First-principles data

1. tetragonal ZnGa2Se4 (zinc gallium selenide) (P-42m): HSE06 cell parameter a 5.474 Å, c-axis lattice parameter 5.668 Å
2. tetragonal MgTl2SnS4 (I-42m), substitutional Bi impurity at the Sn site, 1 in 4: HSE06 cell parameter a 7.952 Å, c-axis lattice parameter 6.634 Å, average distance from the impurity site to the 4 nearest atoms 2.580 Å, volume change per atom 0.871 %
3. hexagonal Ta3S4 (P63/m): r2SCAN cell parameter a 9.655 Å, c-axis lattice parameter 3.335 Å
4. tetragonal Co2NiCuAl4 (P4mm), substitutional Ir impurity at the Co site (site 2 of 2), 1 in 8: PBEsol cell parameter a 2.868 Å, c-axis lattice parameter 11.58 Å, average distance from the impurity site to the 8 nearest atoms 2.524 Å, volume change per atom 1.300 %
5. L12 AuCu3, substitutional Ta impurity at the Cu site, 1 in 24: r2SCAN cell parameter a 3.758 Å, average distance from the impurity site to the 12 nearest atoms 2.689 Å, volume change per atom 1.682 %
6. CdI2-type silicon disulfide (P-3m1), substitutional Fe impurity at the Si site, 1 in 9: r2SCAN+D3(BJ) cell parameter a 3.277 Å, c-axis lattice parameter 5.815 Å, average distance from the impurity site to the 6 nearest atoms 2.293 Å, volume change per atom -0.436 %
7. trigonal In5GaTe4Se2 (P3m1): r2SCAN cell parameter a 4.277 Å, c-axis lattice parameter 21.12 Å
8. D022 TaAl3 (I4/mmm), Nb substituting for Al (site 1 of 2), 1 in 27: r2SCAN cell parameter a 3.867 Å, c-axis lattice parameter 8.456 Å, average distance from the impurity site to the 12 nearest atoms 2.841 Å, volume change per atom 1.051 %
9. quartz (silica) (P3221), substitutional Sb impurity at the Si site, 16.7% Sb: r2SCAN cell parameter a 4.939 Å, c-axis lattice parameter 5.742 Å, average distance from the impurity site to the 4 nearest atoms 1.974 Å, volume change per atom 6.522 %
10. Ta4InC2As (P-6m2), Si substituting for As, 1 in 4: r2SCAN cell parameter a 3.239 Å, c-axis lattice parameter 13.08 Å, average distance from the impurity site to the 6 nearest atoms 2.613 Å, volume change per atom -0.354 %
11. orthorhombic Ta3NbW4 (Pmmm), substitutional Ti impurity at the Nb site, 1 in 4: r2SCAN cell parameter a 3.223 Å, b-axis length 4.556 Å, c-axis lattice parameter 9.121 Å, average distance from the impurity site to the 8 nearest atoms 2.790 Å, volume change per atom -0.284 %
12. ZrSbSe (C2/m): r2SCAN cell parameter a 6.822 Å, b-axis length 13.11 Å, c-axis lattice parameter 3.822 Å
13. Li6S2Se (C2/m): PBEsol cell parameter a 5.748 Å, b-axis length 5.748 Å, c-axis lattice parameter 9.107 Å
14. monoclinic Ca3Ga2P4 (C2/c): r2SCAN cell parameter a 12.62 Å, b-axis length 9.854 Å, c-axis lattice parameter 6.450 Å, angle between the a and c axes of the conventional cell 91.01 deg
15. Heusler MnRh2Al: r2SCAN cell parameter a 6.009 Å, volumetric mass density 8.809 g/cm3, mean NN distance 2.602 Å, minimum distance between any two atoms 2.602 Å; vs observed: a = 6.022 Å (L2_1 Heusler)
16. wolframite-type MgWO4 (P2/c), Zr substituting for W, 1 in 4: r2SCAN cell parameter a 4.686 Å, b-axis length 5.731 Å, c-axis lattice parameter 5.045 Å, average distance from the impurity site to the 6 nearest atoms 2.088 Å, volume change per atom 3.298 %
17. L12 Ni3Fe (Pm-3m), Zn substituting for Fe, 1 in 8: r2SCAN cell parameter a 3.515 Å, average distance from the impurity site to the 12 nearest atoms 2.508 Å, volume change per atom 0.113 %
18. rhombohedral BaFe2P2O8 (R-3), substitutional Sn impurity at the P site, 12.5% Sn: r2SCAN cell parameter a 4.891 Å, c-axis lattice parameter 23.77 Å, average distance from the impurity site to the 4 nearest atoms 1.940 Å, volume change per atom 2.803 %
19. orthorhombic LiCNS (Pnma), substitutional Se impurity at the S site, 1 in 16: HSE06 cell parameter a 12.62 Å, b-axis length 3.716 Å, c-axis lattice parameter 5.307 Å, average distance from the dopant site to its nearest neighbor 1.779 Å, volume change per atom 0.817 %
20. scheelite-type cesium pertechnetate: r2SCAN cell parameter a 6.019 Å, c-axis lattice parameter 14.02 Å, volumetric mass density 3.856 g/cm3, mean NN distance 1.942 Å, minimum distance between any two atoms 1.711 Å
21. tetragonal MnPd2Au (P4/mmm): PBEsol cell parameter a 3.935 Å, c-axis lattice parameter 3.851 Å
22. L12 VCo3, substitutional Nb impurity at the Co site, 4.17% Nb: PBEsol cell parameter a 3.497 Å, average distance from the impurity site to the 12 nearest atoms 2.553 Å, volume change per atom 2.679 %
23. ScCu4Ga3O8 (P2/m): r2SCAN cell parameter a 5.246 Å, b-axis length 3.030 Å, c-axis lattice parameter 11.42 Å
24. tetragonal Ca2SeTe (P4/mmm), substitutional As impurity at the Se site, 25% As: r2SCAN cell parameter a 4.374 Å, c-axis lattice parameter 6.186 Å, average distance from the impurity site to the 6 nearest atoms 3.112 Å, volume change per atom 0.529 %